First-principles data

Cr3TaCN3 (P3m1) by r2SCAN -> density of states within about 0.4 eV of the Fermi energy 0.475 states/eV per atom
LiB3C3 (Amm2), Cl substituting for C (next to 2 B and 1 C), 1 in 12 by PBEsol -> density of states within about 0.4 eV of the Fermi energy 0.252 states/eV per atom
GeSi3C3Sn (P3m1), Sb incorporated on the Ge sublattice (Sb_Ge), 1 out of 4 by RPBE -> density of states within about 0.4 eV of the Fermi energy 0.198 states/eV per atom
In6Ga4Al2As9N3 (P3m1) by PBEsol -> density of states within about 0.4 eV of the Fermi energy 0.105 states/eV per atom
TiAgAl2 (P4/mmm) by RPBE -> density of states within about 0.4 eV of the Fermi energy 0.508 states/eV per atom
TiNbGe2 (Cmmm), Ta incorporated on the Ti sublattice (Ta_Ti), 12.5% Ta doping by PBEsol -> density of states within about 0.4 eV of the Fermi energy 0.559 states/eV per atom
Ru3TiAl2 (P-3m1) by WC -> density of states within about 0.4 eV of the Fermi energy 0.596 states/eV per atom
ScCd3 (P6_3/mmc), Zr incorporated on the Sc sublattice (Zr_Sc), 1 out of 6 by PBE -> density of states within about 0.4 eV of the Fermi energy 0.595 states/eV per atom